r²SCAN run on AgPtO3 (R-3) finished: unscreened free-carrier plasma energy ħω_p = 1.76 eV, smallest eigenvalue of the unscreened plasma frequency tensor = 1.36 eV, solar energy absorption of an opaque layer = 67 %, VLT (10 nm film) = 74 %, bandwidth of hyperbolic dispersion = 0.00 eV, interband ε_2 averaged over 800–2500 nm = 12
r²SCAN run on La2NiIrGe4 (Amm2) finished: unscreened free-carrier plasma energy ħω_p = 4.14 eV, smallest eigenvalue of the unscreened plasma frequency tensor = 2.52 eV, energy of the lowest plasmon mode = 15.16 eV, −ε′/ε″ (633 nm) = 0.00, solar energy absorption of an opaque layer = 46 %, VLT (10 nm film) = 33 %
r²SCAN run on Y3Pt7Cu2 (R-3m) finished: unscreened free-carrier plasma energy ħω_p = 2.89 eV, smallest eigenvalue of the unscreened plasma frequency tensor = 2.75 eV, −ε′/ε″ (633 nm) = 0.07, solar energy absorption of an opaque layer = 38 %, VLT (10 nm film) = 19 %, bandwidth of hyperbolic dispersion = 0.00 eV
r²SCAN run on ordered Sr0.5Ca0.5Zn (P4/mmm) finished: unscreened free-carrier plasma energy ħω_p = 5.31 eV, energy of the lowest plasmon mode = 9.46 eV, −ε′/ε″ (633 nm) = 0.37, solar energy absorption of an opaque layer = 31 %, VLT (10 nm film) = 36 %, bandwidth of hyperbolic dispersion = 0.00 eV
r²SCAN run on CaZn2Sn2 (C2/m) finished: unscreened free-carrier plasma energy ħω_p = 1.89 eV, smallest eigenvalue of the unscreened plasma frequency tensor = 1.33 eV, energy of the lowest plasmon mode = 12.63 eV, solar energy absorption of an opaque layer = 40 %, VLT (10 nm film) = 14 %, bandwidth of hyperbolic dispersion = 0.00 eV
r²SCAN run on Y3RhPt2GaSn2 (Amm2) finished: unscreened free-carrier plasma energy ħω_p = 3.80 eV, smallest eigenvalue of the unscreened plasma frequency tensor = 2.91 eV, energy of the lowest plasmon mode = 15.04 eV, solar energy absorption of an opaque layer = 51 %, VLT (10 nm film) = 23 %, bandwidth of hyperbolic dispersion = 0.00 eV
r²SCAN run on CaY2Mg (P4/mmm) finished: unscreened free-carrier plasma energy ħω_p = 2.04 eV, smallest eigenvalue of the unscreened plasma frequency tensor = 1.92 eV, energy of the lowest plasmon mode = 10.48 eV, −ε′/ε″ (633 nm) = 0.49, solar energy absorption of an opaque layer = 40 %, VLT (10 nm film) = 36 %
r²SCAN run on Ti2PtN (Cmcm) finished: unscreened free-carrier plasma energy ħω_p = 3.67 eV, smallest eigenvalue of the unscreened plasma frequency tensor = 2.52 eV, energy of the lowest plasmon mode = 12.94 eV, solar energy absorption of an opaque layer = 42 %, VLT (10 nm film) = 18 %, bandwidth of hyperbolic dispersion = 0.00 eV